DFT results

| Compound | Symmetry | Case | Functional | Remark | Work function Φ [eV] | experiment |
|---|---|---|---|---|---|---|
| monoclinic Pd7MgSb2As2 | C2/m | (100) slab, thickness t = 8.1 Å | v2-sregTM | - | 4.51 | - |
| trigonal YBa2S3 | P-3m1 | (10-10) slab, thickness t = 14.4 Å | HISS | - | 2.54 | - |
| Sr2Ag2Ga | C2/c | (100) surface, 5.0 Å film | DFT-PBEsol | - | 2.49 | - |
| tetragonal CrW3V4 | P4/mmm | (110) slab, thickness t = 10.7 Å | r2SCAN+rVV10 | - | 4.96 | - |
| Rh2NiAl3 | P4/mmm | (110) surface, 4.2 Å film | DFT-r2SCAN | - | 4.82 | - |
| cubic Pt | Fm-3m | (311) slab, thickness t = 7.1 Å | r2SCAN+SOC | - | 5.61 | Pt (Fm-3m): work function = 5.3 eV (electrode metal) |
| Ni3GaTe2 | P63/mmc | sheet, 2 layers | HSE06+D3(BJ) | - | 4.51 | - |
| monoclinic AuAsTe | P2_1/c | (001) slab, thickness t = 12.9 Å | DFT-HSE06 | - | 5.10 | - |
| tetragonal Cu7Ag | P4/mmm | (110) slab, thickness t = 7.4 Å | DFT-r2SCAN | - | 4.46 | - |
| tetragonal Ru3NbGe2 | P4/mmm | (101) slab, thickness t = 5.7 Å | mBEEF | - | 4.45 | - |
| cubic GaIrRuCr | F-43m | (110) slab, thickness t = 4.2 Å | BEEF-vdW | not the ground state; doubtful | 4.91 | - |
| cubic CuPdZrMg | F-43m | (110) slab, thickness t = 13.6 Å | DFT-r2SCAN | - | 3.78 | - |
| rhombohedral AlGaIrCa | R3m | (11-20) slab, thickness t = 17.1 Å | DFT-HSE06 | - | 4.10 | - |
| RuCaO3 | - | (001)-oriented slab, thickness of about 8 Å, with substitution of the outermost O by S | DFT-r2SCAN | doubtful | 4.61 | - |
| hexagonal Mn2Ge | P6_3/mmc | (10-10) slab, thickness t = 3.6 Å | r2SCAN+SOC | doubtful | 4.21 | - |
| tetragonal Cu4Ag3 | I4/mmm | (100) slab, thickness t = 5.7 Å | DFT-PBEsol | doubtful: the cells may differ in a second way, such as a distortion that only some of them made, so their differences needn't come from the stated change | 4.42 | - |